Calculated properties

r2SCAN+rVV10 predicts that anatase TiO₂(001) with 4.7 terminal OH nm⁻², after Cl substitution of 0.8 OH nm⁻² (1.28 nm² cell) (remark: a rebuilt layer, which a real surface needn't reach) has a ⟨q_Bader⟩ before modification, surface Ti sites taking up 1 added Cl of 2.31 e, a final-state mean Bader charge of surface titanium bonded to 1 added Cl of 2.27 e, a pre-modification average Ti–O back-bond distance (bonds that remain unbroken) at surface Ti sites that bind 1 added Cl of 1.997 angstrom and an avg. Ti-O back bond length, modified surface, intact bonds, surface Ti with 1 added Cl of 1.956 angstrom.
r2SCAN+rVV10 predicts that Si(111), H-capped at every top Si atom, with Cl in place of 5.2 H per nm² (1.15 nm² cell) has a ⟨q_Bader⟩ before modification, surface Si sites taking up 1 added Cl of 0.67 e, a final-state mean Bader charge of surface silicon bonded to 1 added Cl of 0.65 e, a mean d(Si–Si) of intact back bonds, pre-modification, surface Si receiving 1 added Cl of 2.346 angstrom and a final mean length of surviving Si–Si back bonds at surface Si coordinated by 1 added Cl of 2.348 angstrom.